Computed values

We ran r2SCAN meta-GGA on P_Si in Mg₂Si (space group Fm3̄m, #225) (sublattice concentration 1/8) and found that its lattice constant a is 6.307 Å, its average distance from the impurity site to the 8 nearest atoms is 2.777 Å and its per-atom volume change ΔV/V0 is -1.000 %.